First-principles data

PBE predicts that BaHg2Si2Se7 (Pc) ((001) in-plane biaxial strain of +3%) has an average electron effective mass of 0.35 m_e. r²SCAN gives Sc2O3 (C2/m) a highest Γ-point phonon frequency of the simulation cell of 676.9 1/cm. CHGNet 0.3.0 (machine-learned potential) gives SnGeO4 (Cmmm) (-3% biaxial strain in the (010) plane) a lowest zone-centre optic mode frequency (negative when imaginary) of -48.33 1/cm. PBEsol gives Ag4BN2Cl (P4/mmm) an enthalpy of formation of 0.22 eV/atom. PBEsol predicts that ordered Ga1.5Al0.5O3 (Cm) has an average electron effective mass of 0.25 m_e. LDA predicts that Hg6SeS2Te3 (P31m) has an enthalpy of formation of -0.18 eV/atom. LAK predicts that Na2MnV3O8 (R3) (remark: not the ground state; doubtful: it includes the strain energy of another functional's geometry) has an enthalpy of formation of -2.47 eV/atom. PET-OMAD-S (machine-learned potential) predicts that W2MoS9 (Cmmm) (pressure: 2 GPa) has a V/N of 26.3 Å³ per atom.